Calculated properties

- Ba₂CaAl₂Ge₂ (Immm, no. 71): r²SCAN resistivity times mean free path along worst axis 391 ×10⁻¹⁶ Ω m²
- FrRb₂As (Cmcm, no. 63): r2SCAN+rVV10 resistivity times mean free path along worst axis 524 ×10⁻¹⁶ Ω m²
- Sc₄Hf₄Zr (C2/m, no. 12): r²SCAN resistivity times mean free path along worst axis 46.0 ×10⁻¹⁶ Ω m²
- In₇Ga₃Sn₂ (P2/m, no. 10): r²SCAN resistivity times mean free path along worst axis 20.0 ×10⁻¹⁶ Ω m²
- Y₃Mg₃CuGaAl (P6̄, no. 174): r²SCAN resistivity times mean free path along worst axis 87.0 ×10⁻¹⁶ Ω m²
- TbRhSb (Pnma, no. 62): r²SCAN resistivity times mean free path along worst axis 35.5 ×10⁻¹⁶ Ω m²
- La₂Rh₃GaSi₄ (P4̄m2, no. 115): r²SCAN resistivity times mean free path along worst axis 32.0 ×10⁻¹⁶ Ω m²
- Ca₂Ag₇In₁₂ (P6̄, no. 174): r²SCAN resistivity times mean free path along worst axis 27.0 ×10⁻¹⁶ Ω m²
- Ag₄TeSe (C2/c, no. 15): r²SCAN resistivity times mean free path along worst axis 508 ×10⁻¹⁶ Ω m²
- Cr2N (I41/amd): r²SCAN resistivity times mean free path along worst axis 25.9 ×10⁻¹⁶ Ω m²
- Ni₅Pt₂Zn₂ (P1̄, no. 2): r²SCAN resistivity times mean free path along worst axis 13.2 ×10⁻¹⁶ Ω m², spin polarisation of current 67 %
- Dy2Cu12Ga5 (R-3m): r²SCAN resistivity times mean free path along worst axis 16.6 ×10⁻¹⁶ Ω m²
- La₆SiSe₃S₂ (C2/m, no. 12): r2SCAN+rVV10 resistivity times mean free path along worst axis 30.7 ×10⁻¹⁶ Ω m²
- ZrMn6Ga6 (Imm2): r²SCAN resistivity times mean free path along worst axis 62.6 ×10⁻¹⁶ Ω m²
- Ni₂RuPt₃ (Cmmm, no. 65): r²SCAN resistivity times mean free path along worst axis 9.97 ×10⁻¹⁶ Ω m², spin polarisation of current -1 %
- SrLaBi (I4/mmm, no. 139): r2SCAN+rVV10 resistivity times mean free path along worst axis 361 ×10⁻¹⁶ Ω m², spin polarisation of current 29 %
- La4AuGeO (Cmcm): r²SCAN resistivity times mean free path along worst axis 44.4 ×10⁻¹⁶ Ω m²
- CrMn₃Ir₁₂ (P4/mmm, no. 123): r²SCAN resistivity times mean free path along worst axis 14.4 ×10⁻¹⁶ Ω m², spin polarisation of current 11 %
- Sr₂MnPt₄Sn₃ (P4̄m2, no. 115): r²SCAN resistivity times mean free path along worst axis 90.0 ×10⁻¹⁶ Ω m²
- 6H-BaCrO3 (P63/mmc): r2SCAN+U resistivity times mean free path along worst axis 212 ×10⁻¹⁶ Ω m², spin polarisation of current 100 %
- TiPd₃Al₂ (P4/mmm, no. 123): r²SCAN resistivity times mean free path along worst axis 22.9 ×10⁻¹⁶ Ω m²
- La2YCu6 (P6/mmm): r²SCAN resistivity times mean free path along worst axis 14.0 ×10⁻¹⁶ Ω m²
- Cu2Sn3 (R-3c): r²SCAN resistivity times mean free path along worst axis 13.5 ×10⁻¹⁶ Ω m²
- Mg₁₁Pd₄Pt₉ (Cmmm, no. 65): r²SCAN resistivity times mean free path along worst axis 26.1 ×10⁻¹⁶ Ω m²
- LiYbPd₂Sn₄ (Amm2, no. 38): r²SCAN resistivity times mean free path along worst axis 18.5 ×10⁻¹⁶ Ω m²
- Y2Ni3PdAs4 (P-4m2): r²SCAN resistivity times mean free path along worst axis 34.2 ×10⁻¹⁶ Ω m²
- Sr₂Au₄Ga₃Bi (P4̄m2, no. 115): r²SCAN resistivity times mean free path along worst axis 31.8 ×10⁻¹⁶ Ω m²
- CaPdAgGe2 (I-4m2): r²SCAN resistivity times mean free path along worst axis 15.2 ×10⁻¹⁶ Ω m²
- CaCuAg (P2₁/c, no. 14): r²SCAN resistivity times mean free path along worst axis 20.2 ×10⁻¹⁶ Ω m²
- Sc₃Cu₄Sn₂Si₂ (Immm, no. 71): r²SCAN resistivity times mean free path along worst axis 50.3 ×10⁻¹⁶ Ω m²
- Ca₃Ru₂Zn₉ (Immm, no. 71): r²SCAN resistivity times mean free path along worst axis 60.5 ×10⁻¹⁶ Ω m²
- ZrCu₂P₂ (P3̄m1, no. 164): r²SCAN resistivity times mean free path along worst axis 51.2 ×10⁻¹⁶ Ω m²